Simulation summary

V3Ni5 (Cmmm) by r²SCAN => V 3d partial density of states at the Fermi level per eV per V atom 0.89, Ni 3d partial density of states at the Fermi level per eV per Ni atom 0.57
Lu3Mn3Ga2Si (P-62m) by r²SCAN => Lu 5d partial density of states at the Fermi level per eV per Lu atom 0.47, Lu 4f partial density of states at the Fermi level per eV per Lu atom 0.002, Mn 3d partial density of states at the Fermi level per eV per Mn atom 0.45, Ga 4s partial density of states at the Fermi level per eV per Ga atom 0.010, Ga 4p partial density of states at the Fermi level per eV per Ga atom 0.25, Si 3p partial density of states at the Fermi level per eV per Si atom 0.17
BaAg2Cl6 (Immm) by r2SCAN+rVV10 => Ag 4d partial density of states at the Fermi level per eV per Ag atom 0.50, Ba 5d partial density of states at the Fermi level per eV per Ba atom 0.023, Cl 3p partial density of states at the Fermi level per eV per Cl atom 0.31
BaLaPd4In2 (P-6m2) by r²SCAN => Ba 5d partial density of states at the Fermi level per eV per Ba atom 0.43, La 5d partial density of states at the Fermi level per eV per La atom 0.63, La 4f partial density of states at the Fermi level per eV per La atom 0.056, Pd 4d partial density of states at the Fermi level per eV per Pd atom 0.17, In 5s partial density of states at the Fermi level per eV per In atom 0.048, In 5p partial density of states at the Fermi level per eV per In atom 0.55
Ca3MgAg3 (C2/m) by r²SCAN => Ca 3d partial density of states at the Fermi level per eV per Ca atom 0.50, Ag 4d partial density of states at the Fermi level per eV per Ag atom 0.025
Y2W2C3 (C2/m) by r²SCAN => Y 4d partial density of states at the Fermi level per eV per Y atom 0.23, W 5d partial density of states at the Fermi level per eV per W atom 0.33, C 2p partial density of states at the Fermi level per eV per C atom 0.073
Y2Ir3Ge (R-3m) by r²SCAN => Y 4d partial density of states at the Fermi level per eV per Y atom 0.48, Ir 5d partial density of states at the Fermi level per eV per Ir atom 0.55, Ge 4s partial density of states at the Fermi level per eV per Ge atom 0.036, Ge 4p partial density of states at the Fermi level per eV per Ge atom 0.33
La3Ti2O7 (Fmmm) by r2SCAN+U => La 5d partial density of states at the Fermi level per eV per La atom 0.24, La 4f partial density of states at the Fermi level per eV per La atom 0.16, Ti 3d partial density of states at the Fermi level per eV per Ti atom 0.49, O 2p partial density of states at the Fermi level per eV per O atom 0.014
K2LiCrSe4 (Fddd) by r2SCAN+rVV10 => Cr 3d partial density of states at the Fermi level per eV per Cr atom 0.96, Se 4p partial density of states at the Fermi level per eV per Se atom 0.30
LaScS2 (R3m) by r²SCAN => La 5d partial density of states at the Fermi level per eV per La atom 0.42, La 4f partial density of states at the Fermi level per eV per La atom 0.10, Sc 3d partial density of states at the Fermi level per eV per Sc atom 0.46, S 3p partial density of states at the Fermi level per eV per S atom 0.025
V2FeNi5 (Pbam) by r²SCAN => V 3d partial density of states at the Fermi level per eV per V atom 1.14, Fe 3d partial density of states at the Fermi level per eV per Fe atom 0.43, Ni 3d partial density of states at the Fermi level per eV per Ni atom 0.45
AlSnSe (R-3m) by r2SCAN+rVV10 => Al 3p partial density of states at the Fermi level per eV per Al atom 0.15, Sn 5s partial density of states at the Fermi level per eV per Sn atom 0.020, Sn 5p partial density of states at the Fermi level per eV per Sn atom 0.21, Se 4p partial density of states at the Fermi level per eV per Se atom 0.059
Ta2V3C4 (C2/m) by r²SCAN => Ta 5d partial density of states at the Fermi level per eV per Ta atom 0.48, V 3d partial density of states at the Fermi level per eV per V atom 0.74, C 2p partial density of states at the Fermi level per eV per C atom 0.091
Y5Ga2Bi (I4/mcm) by r²SCAN => Y 4d partial density of states at the Fermi level per eV per Y atom 0.88, Ga 4s partial density of states at the Fermi level per eV per Ga atom 0.024, Ga 4p partial density of states at the Fermi level per eV per Ga atom 0.32, Bi 6s partial density of states at the Fermi level per eV per Bi atom 0.011, Bi 6p partial density of states at the Fermi level per eV per Bi atom 0.069
CaPd2Pt (R-3m) by r²SCAN => Ca 3d partial density of states at the Fermi level per eV per Ca atom 0.13, Pd 4d partial density of states at the Fermi level per eV per Pd atom 0.74, Pt 5d partial density of states at the Fermi level per eV per Pt atom 0.83
TiTa2Nb (P4/mmm) by r²SCAN => Ti 3d partial density of states at the Fermi level per eV per Ti atom 1.53, Ta 5d partial density of states at the Fermi level per eV per Ta atom 1.02, Nb 4d partial density of states at the Fermi level per eV per Nb atom 0.94